{"compound": "monoclinic intermetallic TaW2Ru", "space_group": "C2/m, #12", "method": "PBEsol", "Poisson's ratio from the Hill-averaged bulk and shear moduli": 0.312, "longitudinal sound speed in the polycrystalline material [km s⁻¹]": 5.159, "polycrystalline transverse sound velocity [km s⁻¹]": 2.696, "Debye temperature from elastic constants [K]": 359.7}
{"compound": "cubic intermetallic NaBaBi", "space_group": "F-43m, #216", "method": "PBEsol", "Poisson's ratio from the Hill-averaged bulk and shear moduli": 0.317, "longitudinal sound speed in the polycrystalline material [km s⁻¹]": 2.625, "polycrystalline transverse sound velocity [km s⁻¹]": 1.359, "Debye temperature from elastic constants [K]": 130.6}
{"compound": "cubic ordered W0.75Mo0.25", "space_group": "Pm-3n, #223", "method": "PBEsol", "Poisson's ratio from the Hill-averaged bulk and shear moduli": 0.307, "longitudinal sound speed in the polycrystalline material [km s⁻¹]": 5.391, "polycrystalline transverse sound velocity [km s⁻¹]": 2.843, "Debye temperature from elastic constants [K]": 376.5}
{"compound": "orthorhombic intermetallic YZrAg2", "space_group": "Amm2, #38", "method": "PBEsol", "Poisson's ratio from the Hill-averaged bulk and shear moduli": 0.398, "longitudinal sound speed in the polycrystalline material [km s⁻¹]": 3.754, "polycrystalline transverse sound velocity [km s⁻¹]": 1.549, "Debye temperature from elastic constants [K]": 188.5}
{"compound": "A15 Zr3Sn", "space_group": "Pm-3n", "method": "PBEsol", "Poisson's ratio from the Hill-averaged bulk and shear moduli": 0.330, "longitudinal sound speed in the polycrystalline material [km s⁻¹]": 4.726, "polycrystalline transverse sound velocity [km s⁻¹]": 2.382, "Debye temperature from elastic constants [K]": 285.8}
{"compound": "cubic intermetallic HgYAuGa", "space_group": "F-43m, #216", "method": "HSE06", "Poisson's ratio from the Hill-averaged bulk and shear moduli": 0.404, "longitudinal sound speed in the polycrystalline material [km s⁻¹]": 3.061, "polycrystalline transverse sound velocity [km s⁻¹]": 1.228, "Debye temperature from elastic constants [K]": 150.8}
{"compound": "cubic intermetallic YScAl4", "space_group": "F-43m, #216", "method": "SOGGA", "Poisson's ratio from the Hill-averaged bulk and shear moduli": 0.191, "longitudinal sound speed in the polycrystalline material [km s⁻¹]": 7.151, "polycrystalline transverse sound velocity [km s⁻¹]": 4.418, "Debye temperature from elastic constants [K]": 546.0}
{"compound": "orthorhombic intermetallic Sr2AuZn", "space_group": "Amm2, #38", "method": "PBEsol", "Poisson's ratio from the Hill-averaged bulk and shear moduli": 0.311, "longitudinal sound speed in the polycrystalline material [km s⁻¹]": 2.937, "polycrystalline transverse sound velocity [km s⁻¹]": 1.537, "Debye temperature from elastic constants [K]": 166.3}
{"compound": "orthorhombic intermetallic Ag2CuIn", "space_group": "Pmmm, #47", "method": "PBEsol", "Poisson's ratio from the Hill-averaged bulk and shear moduli": 0.381, "longitudinal sound speed in the polycrystalline material [km s⁻¹]": 3.892, "polycrystalline transverse sound velocity [km s⁻¹]": 1.705, "Debye temperature from elastic constants [K]": 225.4}
{"compound": "cubic sodium calcium cobalt hydride (NaCaCoH6)", "space_group": "F-43m, #216", "method": "PBEsol", "Poisson's ratio from the Hill-averaged bulk and shear moduli": 0.215, "longitudinal sound speed in the polycrystalline material [km s⁻¹]": 5.947, "polycrystalline transverse sound velocity [km s⁻¹]": 3.585, "Debye temperature from elastic constants [K]": 564.7}
{"compound": "cubic potassium strontium iridium hydride (KSrIrH6)", "space_group": "F-43m, #216", "method": "LDA", "Poisson's ratio from the Hill-averaged bulk and shear moduli": 0.271, "longitudinal sound speed in the polycrystalline material [km s⁻¹]": 3.779, "polycrystalline transverse sound velocity [km s⁻¹]": 2.120, "Debye temperature from elastic constants [K]": 305.7}
{"compound": "cubic intermetallic Ni2In", "space_group": "Fd-3m, #227", "method": "LDA", "Poisson's ratio from the Hill-averaged bulk and shear moduli": 0.409, "longitudinal sound speed in the polycrystalline material [km s⁻¹]": 4.718, "polycrystalline transverse sound velocity [km s⁻¹]": 1.852, "Debye temperature from elastic constants [K]": 265.6}